Computed values

| formula | symmetry | case | theory | remark | result |
|---|---|---|---|---|---|
| Sr3Ni2Ir7 | R-3m | - | r2SCAN | - | Sr-4d N(E_F) per eV per Sr atom 0.13; Ni-3d N(E_F) per eV per Ni atom 0.87; Ir-5d N(E_F) per eV per Ir atom 1.00 |
| BiScSe₂ | #166 | - | r2SCAN+rVV10 | - | Bi-6s N(E_F) per eV per Bi atom 0.018; Bi-6p N(E_F) per eV per Bi atom 0.50; Sc-3d N(E_F) per eV per Sc atom 0.029; Se-4p N(E_F) per eV per Se atom 0.020 |
| Mg₂AgGa₂Al₂ | #12 | - | r2SCAN | - | stiffness coefficient c11 60.5 GPa; stiffness coefficient c12 53.3 GPa; stiffness coefficient c13 57.7 GPa; stiffness coefficient c22 109 GPa; stiffness coefficient c23 41.5 GPa; stiffness coefficient c33 96.5 GPa |
| Zr₈C₅ | #166 | - | r2SCAN | - | unscreened intraband plasma energy 2.16 eV; minimum unscreened plasma energy over polarizations 2.00 eV; lowest plasmon frequency 16.64 eV; absorptance averaged over the solar spectrum in the opaque limit 51 %; daylight transmission at 10 nm thickness 37 %; width of the photon-energy range with hyperbolic dispersion 0.00 eV |
| La₃GdO₄Br₄ | #99 | - | r2SCAN | - | average Bader charge of La 2.10 e; average Bader charge of Gd 2.14 e; average Bader charge of O -1.35 e; average Bader charge of Br -0.76 e |
| Ba₆Sr₃Ca₂ | #12 | - | r2SCAN | - | average Bader volume of Ba 55.8 Å³; average Bader volume of Sr 64.4 Å³; average Bader volume of Ca 65.6 Å³ |
| Sr₃Pd₂Sb₃ | #63 | - | r2SCAN+rVV10 | metallic, and in good metals electrons carry most of the heat | bulk-to-shear modulus ratio 1.69; longitudinal sound velocity 4.05 km/s; shear sound velocity 2.33 km/s; mean sound velocity v_m 2.59 km/s; T_Debye 258 K; minimum phonon thermal conductivity 0.54 W/m-K |
| Y₂Co₂Ru | #15 | - | r2SCAN | - | computed bandgap 0.00 eV |
| La₆BiP₂Se₃ | #12 | - | r2SCAN+rVV10 | - | B_0 70 GPa |
| YMnCo | #74 | - | r2SCAN | - | Y magnetic moment -0.40 Bohr magnetons; Mn magnetic moment 3.35 Bohr magnetons; Co magnetic moment 1.58 Bohr magnetons |
| Ti₃VSn₂N₂ | #156 | 119Sn nuclear gamma resonance (NGR) spectrum | r2SCAN | - | ⟨δ⟩ relative to CaSnO₃ or SnO₂ 2.02 mm/s |
| GaAl₂Te₃ | #12 | - | r2SCAN+rVV10 | - | stiffness coefficient c46 7.9 GPa |
| YRhPtSi2 | I-4m2 | - | r2SCAN | - | imaginary part of the dielectric constant due to interband transitions at 3 eV 9.6; imaginary part of the dielectric constant due to interband transitions at 5 eV 7.5 |
| SrHfF6 | P21/c | - | r2SCAN | - | average Bader volume of Sr 17.3 Å³; average Bader volume of Hf 9.4 Å³; average Bader volume of F 15.9 Å³ |
| Ca₂FeCoB₂ | #115 | - | r2SCAN | - | paramagnetic Curie–Weiss temperature 197 K |
| Ba2ZnBiAs | P21/m | - | r2SCAN+rVV10 | - | modulus of elasticity in shear 16.3 GPa; Young's modulus E 41.4 GPa; transverse contraction ratio 0.27; D_calc 5.83 g/cm3; bulk modulus under hydrostatic loading 29.1 GPa; universal anisotropy index (5G_V/G_R + K_V/K_R − 6) 0.88 |